Computed values

crystal & space group & method & energy of formation [eV/atom] \\
\hline
K2SiC23N(PF6)F6 & P1 & r2SCAN+rVV10 & -1.25 \\
Sc6Ir2B & Fm-3m & r2SCAN & -0.31 \\
La6VN & I4mm & r2SCAN & -0.29 \\
Zn$_2$SnSb$_2$ (zinc tin antimonide) & C2/m, #12 & r2SCAN+rVV10 & -0.04 \\
Ag3Cu4O8 & P-1 & r2SCAN & -0.47 \\
LaGa$_3$O$_3$ (lanthanum gallium oxide) & P1, #1 & r2SCAN & -1.88 \\
Au$_2$HfS$_3$ (gold hafnium sulfide) & P-1, #2 & r2SCAN+rVV10 & -0.89 \\
Al2SnO5 & P2/m & r2SCAN & -2.72 \\
AlTi$_2$O$_4$ (aluminum titanium oxide) & Fd-3m, #227 & r2SCAN+U & -3.07 \\
CoBTe$_3$ & P4/nmm, #129 & r2SCAN+rVV10 & 0.17 \\
Al$_4$GeO$_8$ & P2$_1$/c, #14 & HSE06 & -2.79 \\
Mg4BAsSe4 & Cm & r2SCAN+rVV10 & -0.93 \\